DFT results

Q: What does ωB97M-V without VV10//ωB97X-D3(BJ) give for gaseous HfCp(OH)2 (name: (cyclopentadienyl)dihydroxohafnium) (remark: not checked against measurements)?
A: The static electronic polarizability (α<sub>xx</sub> + α<sub>yy</sub> + α<sub>zz</sub>)/3 is 15.6 Å³.

Q: What does ωB97M-V without VV10//ωB97X-D3(BJ) give for gaseous GeCl2(NMe2)2 (name: dichlorobis(dimethylamino)germane) (remark: not checked against measurements)?
A: The static electronic polarizability (α<sub>xx</sub> + α<sub>yy</sub> + α<sub>zz</sub>)/3 is 18.5 Å³.

Q: What does ωB97M-V without VV10//ωB97X-D3(BJ) give for gaseous SbClBr2 (name: dibromochloroantimony) (remark: not checked against measurements)?
A: The static electronic polarizability (α<sub>xx</sub> + α<sub>yy</sub> + α<sub>zz</sub>)/3 is 14.9 Å³.

Task: estimate the ωB97M-V without VV10//ωB97X-D3(BJ) result for gaseous SiH(NMe2)2 (name: bis(dimethylamido)hydridosilicon) (remark: not checked against measurements).
Answer: static electronic polarizability (α<sub>xx</sub> + α<sub>yy</sub> + α<sub>zz</sub>)/3 15.5 Å³

Q: What does ωB97M-V without VV10//ωB97X-D3(BJ) give for gaseous Fe(NO) (name: nitrosyliron) (remark: not checked against measurements; a ground state's spin is unsure; spin-contaminated)?
A: The static electronic polarizability (α<sub>xx</sub> + α<sub>yy</sub> + α<sub>zz</sub>)/3 is 9.41 Å³.

Q: What does ωB97M-V without VV10//ωB97X-D3(BJ) give for gaseous RhCp(CO)(NCMe) (name: (acetonitrile)(carbonyl)(cyclopentadienyl)rhodium) (remark: not checked against measurements)?
A: The static electronic polarizability (α<sub>xx</sub> + α<sub>yy</sub> + α<sub>zz</sub>)/3 is 20.9 Å³.

Task: estimate the ωB97M-V without VV10//ωB97X-D3(BJ) result for gaseous CHI (name: iodomethylene) (remark: not checked against measurements; a ground state's spin is unsure).
Answer: static electronic polarizability (α<sub>xx</sub> + α<sub>yy</sub> + α<sub>zz</sub>)/3 7.31 Å³

Task: estimate the ωB97M-V without VV10//ωB97X-D3(BJ) result for gaseous Ru(PF3)4 (name: tetrakis(trifluorophosphine)ruthenium) (remark: not checked against measurements).
Answer: static electronic polarizability (α<sub>xx</sub> + α<sub>yy</sub> + α<sub>zz</sub>)/3 19.7 Å³

Task: estimate the ωB97M-V without VV10//ωB97X-D3(BJ) result for gaseous SiHF2 (name: difluorosilyl radical) (remark: not checked against measurements).
Answer: static electronic polarizability (α<sub>xx</sub> + α<sub>yy</sub> + α<sub>zz</sub>)/3 4.31 Å³

Q: What does ωB97M-V without VV10//ωB97X-D3(BJ) give for gaseous ZrH3(SH) (name: trihydrido(sulfanyl)zirconium) (remark: not checked against measurements)?
A: The static electronic polarizability (α<sub>xx</sub> + α<sub>yy</sub> + α<sub>zz</sub>)/3 is 10.6 Å³.

Q: What does ωB97M-V without VV10//ωB97X-D3(BJ) give for gaseous SnH3(NH2) (name: amidotrihydridotin) (remark: not checked against measurements)?
A: The static electronic polarizability (α<sub>xx</sub> + α<sub>yy</sub> + α<sub>zz</sub>)/3 is 7.62 Å³.

Q: What does ωB97M-V without VV10//ωB97X-D3(BJ) give for gaseous GeHI (name: iodogermylene) (remark: not checked against measurements)?
A: The static electronic polarizability (α<sub>xx</sub> + α<sub>yy</sub> + α<sub>zz</sub>)/3 is 10.6 Å³.

Q: What does ωB97M-V without VV10//ωB97X-D3(BJ) give for gaseous RuCpMe (name: (cyclopentadienyl)(methyl)ruthenium) (remark: not checked against measurements)?
A: The static electronic polarizability (α<sub>xx</sub> + α<sub>yy</sub> + α<sub>zz</sub>)/3 is 15.0 Å³.

Q: What does ωB97M-V without VV10//ωB97X-D3(BJ) give for gaseous GeCl(OH)3 (name: chlorotrihydroxygermane) (remark: not checked against measurements)?
A: The static electronic polarizability (α<sub>xx</sub> + α<sub>yy</sub> + α<sub>zz</sub>)/3 is 8.19 Å³.

Task: estimate the ωB97M-V without VV10//ωB97X-D3(BJ) result for gaseous TiCl3(NSi2H6) (name: trichloro(disilylamido)titanium) (remark: not checked against measurements).
Answer: static electronic polarizability (α<sub>xx</sub> + α<sub>yy</sub> + α<sub>zz</sub>)/3 20.5 Å³

Q: What does ωB97M-V without VV10//ωB97X-D3(BJ) give for gaseous Ru(NMe2) (name: (dimethylamido)ruthenium) (remark: not checked against measurements)?
A: The static electronic polarizability (α<sub>xx</sub> + α<sub>yy</sub> + α<sub>zz</sub>)/3 is 12.9 Å³.